- eta-Mo3Fe3N, (110) surface: DFT-r2SCAN surface energy σ 2.63 J/m²
- As1 Cs1 F4 O1 [P21/c, No. 14], (110) surface: r2SCAN+rVV10 surface energy σ 0.26 J/m²
- CrN2 [P63/mmc], (10-11) surface, no spin: DFT-r2SCAN (remark: may be polar) surface energy σ 2.79 J/m²
- B1 In1 Nd1 Pd4 Rh2 [P4mm, No. 99], (001) surface: DFT-r2SCAN surface energy σ 1.52 J/m²
- Dy2 Hg3 [I4/mmm, No. 139], (105) surface: DFT-r2SCAN surface energy σ 0.86 J/m²
- Hg1 Na2 S2 [P21/c, No. 14], (010) surface: r2SCAN+rVV10 surface energy σ 0.43 J/m²
- Ca4Hg3Bi [I4/mmm], (101) surface: DFT-r2SCAN surface energy σ 0.72 J/m²
- Cs1 H1 O4 Si1 Sr1 [P21, No. 4], (001) surface: DFT-r2SCAN surface energy σ 0.35 J/m²
- B3 Ba4 La1 O10 [Cm, No. 8], (001) surface: DFT-r2SCAN surface energy σ 0.65 J/m²
- Cr1 V5 [Cmmm, No. 65], (001) surface: r2SCAN+rVV10 surface energy σ 2.83 J/m²
- Ge1 Na2 O4 Zn1 [Pc, No. 7], (010) surface: DFT-r2SCAN surface energy σ 0.64 J/m²
- Li1 Se4 Zn3 [I-42m, No. 121], (100) surface: r2SCAN+rVV10 surface energy σ 0.32 J/m²
- Fe2Be [I4/mcm], (310) surface: DFT-r2SCAN surface energy σ 2.59 J/m²
- CdInAsS [R3m], (01-18) surface: r2SCAN+rVV10 surface energy σ 0.63 J/m²
- B20 OsSi, (210) surface: DFT-r2SCAN surface energy σ 2.53 J/m²
- wurtzite-stannite Cu2MgSiS4, (010) surface: DFT-r2SCAN surface energy σ 0.27 J/m²
- Ge2 La1 Zn1 [P21/m, No. 11], (11-2) surface: DFT-r2SCAN surface energy σ 0.67 J/m²
- Fe2Co2Ge [R-3m], (0001) surface: DFT-r2SCAN surface energy σ 2.15 J/m²
- O3 Ta1 Zn1 [P-31m, No. 162], (10-11) surface: DFT-r2SCAN surface energy σ 0.56 J/m²
- CuInSnSe4 [Imma], (110) surface: DFT-r2SCAN surface energy σ 0.29 J/m²
- As3 Cd2 Sb1 Sn2 [C2, No. 5], (31-1) surface: r2SCAN+rVV10 surface energy σ 0.64 J/m²
- Be1 Cu2 Ge1 Se4 [I-4, No. 82], (213) surface: DFT-r2SCAN (remark: may be polar) surface energy σ 0.53 J/m²
- Ag1 La1 Te2 [P21/c, No. 14], (11-1) surface: DFT-r2SCAN surface energy σ 0.38 J/m²
- La1 Mo1 O3 [Pnma, No. 62], (100) surface: r2SCAN+U surface energy σ 1.48 J/m²
- Ge2 S1 Se1 [P21/m, No. 11], (001) surface: DFT-r2SCAN surface energy σ 0.08 J/m²
- Ge1 Sc2 Te4 [C2/m, No. 12], (100) surface: DFT-r2SCAN (remark: may be polar) surface energy σ 0.51 J/m²
- LiPbInO4 [Imma], (110) surface: DFT-r2SCAN (remark: may be polar) surface energy σ 1.04 J/m²
- Ge1 Ir1 Sc1 [Pnma, No. 62], (201) surface: DFT-r2SCAN surface energy σ 1.76 J/m²
- Ag6 In2 Zn1 [Cmcm, No. 63], (010) surface: DFT-r2SCAN surface energy σ 0.65 J/m²
- C3 Hf2 Ta2 [C2/m, No. 12], (31-1) surface: DFT-r2SCAN surface energy σ 2.14 J/m²
- Hf2 Zn1 [I4/mmm, No. 139], (100) surface: DFT-r2SCAN surface energy σ 2.12 J/m²
- Ag2 Cd1 S3 Si1 Te1 [Cm, No. 8], (111) surface: r2SCAN+rVV10 surface energy σ 0.46 J/m²